First-principles data

- amorphous InGaZnO4 (cooled at 270 K/ps), 24 Ga atoms, defect-free, quenched sample 5: HSE06 on r²SCAN geometries (remark: such values missed their lab check; a learned potential made the glass) all-site mean magnitude of C_Q (eQV_zz/h) for ⁷¹Ga 19.9 MHz, mean absolute ⁷¹Ga C_Q of the 16 GaO4 sites 19.2 MHz, mean absolute ⁷¹Ga C_Q of the 8 GaO5 sites 21.4 MHz